DFT results

RPBE//r²SCAN+rVV10 predicts that the removal of one surface atom as IrCl(g) on Ir(111), with a quarter layer of O in fcc hollows (2×2), after adsorbing 3.9 Cl per nm² (surface area of 1.02 nm² per cell) (remark: not checked against measurements; an upper bound) has an energy of removal at the most favourable site found, using surface ligands where any are needed of 5.96 eV.
optB88-vdW//rev-vdW-DF2 gives the reaction Ni(acac)* → Ni* + acac* on Ni/Si-terminated NiSi(111) (acac: acetylacetonate) (remark: this method puts whole depositions too far uphill) a ΔE of reaction with adsorbates at infinite separation of -0.39 eV.
RPBE//r²SCAN+rVV10 gives the reaction GaH(g) + NH2* → NH(GaH2)* (insertion in a surface bond) at a surface Ga atom on otherwise H-covered GaN(0001) (H on three top atoms in four, a neighbouring Ga bears H, 1.05 nm² cell) (remark: not checked against measurements; the surface rearranged as it relaxed) a barrier height referenced to the adsorbed state of 2.58 eV, an apparent activation energy (TS relative to the separated reactants) of 0.41 eV and a reverse barrier height Eb,rev of 1.66 eV.
r²SCAN with semicore states predicts that a Zn atom (bonded to 4 O at 1.93 to 2.00 Å) in In-Ga-Zn oxide (amorphous, 1:1:4 metal atomic ratio) (defect-free, melt-quenched sample 1) (remark: such values missed their lab check; a learned potential made the glass) has an electric quadrupole interaction constant C_Q(⁶⁷Zn) of 14.2 MHz.
RPBE//rev-vdW-DF2 predicts that SiH₃/Mo₃Si(110) adlayer system with Si termination (in-plane cell area 1.35 nm²) (remark: not checked against measurements) has a ΔEf per adsorbate at 0.7 nm^-2 vs. SiH₄(g) and H₂(g), mean of -0.67 eV, a ΔEf per adsorbate at 3.0 nm^-2 vs. SiH₄(g) and H₂(g), mean of -0.66 eV, a ΔEf per adsorbate at 3.7 nm^-2 vs. SiH₄(g) and H₂(g), mean of -0.47 eV, a ΔEf per adsorbate at 4.4 nm^-2 vs. SiH₄(g) and H₂(g), mean of -0.35 eV and a ΔEf per adsorbate at 5.9 nm^-2 vs. SiH₄(g) and H₂(g), mean of -0.23 eV.
HSE06-D3(BJ)//r²SCAN+rVV10 gives the reaction PH3(g) + Cl* → PH2* + HCl(g) (exchange with a surface group; the two bonds swap partners) at a surface Si atom that is rebonded to a step on chlorine-terminated Si(001)-2×1 surface with SB steps in the rebonded configuration (A = 4.73 nm² per surface cell) (remark: not checked against measurements) a binding energy before reaction (negative if bound) of -0.38 eV, an energy of the separated products relative to the separated reactants of 0.37 eV and a reaction energy ΔE, separated reactants → adsorbed products (before desorption) of 0.42 eV.
r²SCAN+rVV10 gives an unsupported (0001) slab of corundum-type α-Al₂O₃ (space group R-3c) containing 8 cation layers (atomic oxygen chemisorbed as peroxide, 1 per side in each 20 Å² surface cell, axes of the 4.8 × 4.8 × 13.0 Å cell) (remark: not checked against measurements) a surface stress along the 4.75 Å cell edge (tensile positive) of -3.37 N/m, a tension-positive surface stress at right angles to the cell's 4.75 Å side of -2.70 N/m and an absolute value of the shear surface stress τxy with x parallel to the 4.75 Å lattice vector of 0.37 N/m.
harmonic transition-state theory on r²SCAN+rVV10//rev-vdW-DF2 gives the surface reaction Cu(CH₃C(CH₂)CH₃)(ads) → Cu(ads) + CH₃C(CH₂)CH₃(ads) on θ-CuAl₂(001), Al-terminated (remark: the same calculation in rev-vdW-DF2 missed its lab check on barriers; the surface itself rearranges; the saddle has no imaginary mode on a rigid slab; the saddle is mainly another motion than the bond's breaking) a log10 of the backward rate constant in site⁻¹ s⁻¹ at 300 °C and unit coverages of 3.4.
transition-state theory on optB88-vdW//r²SCAN+rVV10 predicts that (1-ethyl-1,4-cyclohexadiene)(ethylbenzene)ruthenium adsorbed on a full inhibitor layer of butanethiol (bound by BuSH → C4H9S* + ½ H2; 5.6 per nm²), less one molecule per cell, on TiN (100), bare (A = 1.78 nm² per cell) (remark: not checked against measurements; the reference layer relaxed to a lower form; with estimated vibrations) has a common logarithm of k_des in s⁻¹ for the molecularly adsorbed species leaving intact at 150 °C of 9.8, a common logarithm of k_des in s⁻¹ for the molecularly adsorbed species leaving intact at 250 °C of 11.6 and a common logarithm of k_des in s⁻¹ for the molecularly adsorbed species leaving intact at 350 °C of 12.8.
PBE0-D3(BJ)//ωB97X-D3(BJ) gives the gas-phase dissociative electron attachment e⁻ + GaMe2(OiPr) → GaMe(OiPr) + CH3⁻ (remark: not checked against measurements) a thermochemical threshold at 0 K of 3.16 eV.
r²SCAN+rVV10 gives a surface Ru atom (bonded to H, 6 Al and 4 Ru, and to S of the adsorbate; 0.1 Å above the adsorbate-free surface's top heavy atom; one of 2 alike) beside reacted H2S (split into S (on Al and Ru) and 2 × H (on Ru)) on clean RuAl(110) slab (1.00 nm⁻² coverage) (remark: other products may be lower) a Ru-H bond distance of 1.80 Å, a min. Ru-Al bond distance of 2.56 Å, a longest Ru–Al bond length of 2.69 Å, a smallest bond length d(Ru–Ru) of 2.94 Å, a longest Ru–Ru bond of 3.06 Å and a Ru–S(ads) bond length of 2.29 Å.
harmonic transition-state theory on RPBE//rev-vdW-DF2 predicts that Mo(CH₂CCH₂)* → Mo* + CH₂CCH₂* on the Mo(111) surface (remark: the saddle has no imaginary mode on a rigid slab) has a log10 of the forward rate coefficient in s⁻¹ at 200 °C of 5.1, a log10 of the forward rate coefficient in s⁻¹ at 300 °C of 6.6, a log10 of the forward rate coefficient in s⁻¹ at 400 °C of 7.6 and a log10 of the backward rate constant in site⁻¹ s⁻¹ at 300 °C and unit coverages of 7.8.
HISS predicts that a near-interface H_i at the Al₀.₂₅Ga₀.₇₅N(0001)/Al₂O₃ interface (4.6 Å into the Al0.25Ga0.75N from interface 1, the Ga face, (0001), of Al0.25Ga0.75N against Al2O3, bonded to 1 N at charge +1, bonded to 1 Al + 2 Ga at charge -1, Fermi level at the VBM of Al0.25Ga0.75N, against H2 molecules) (remark: one site in one model; not checked against measurements) has a ΔHf (q = +1) of -1.36 eV.
ωB97M-V//ωB97X-D3(BJ) predicts that gaseous Mo(OAc)2 (name: bis(acetato)molybdenum) has a contribution of molybdenum 4d atomic orbitals to the molecular orbital that loses an electron on vertical ionization of 73 %, a contribution of molybdenum 5s atomic orbitals to the molecular orbital that loses an electron on vertical ionization of 16 %, a contribution of oxygen 2p atomic orbitals to the molecular orbital that loses an electron on vertical ionization of 6 % and a r_rms of the orbital vacated on vertical ionisation of 1.4 Å.
ωB97M-V/SMD//B3LYP-D4 predicts that the second intermediate in the aqueous cleavage of the Si-Si bond of Si(SiH3)2(OH)-SiH3 (a cluster model of silicon) by F⁻ with NH4⁺ (3 further explicit waters, etchant at 1 mol/L, its parts already together, associative path; at this point: with the bond broken and a new group on the center) has a net atomic charge of the silicon centre from intrinsic atomic orbitals of 1.08 e, an intrinsic atomic orbital (IAO) charge of the departing silicon of -0.20 e and a Wiberg index of the Si–F bond just formed of 0.57.
r²SCAN+rVV10 gives AlEt3 adsorbed on hydroxylated wurtzite ZnO(10-10), with 3.0 terminal OH, 3.0 bridging OH and 3.0 H2O per nm² (molecular adsorption, coverage 0.75 nm⁻²) (remark: a bond of the surface opens) a length of the shortest adsorbate-to-surface Al-O bond of 1.87 Å and a largest Δd(Al-C) on adsorption of 0.049 Å.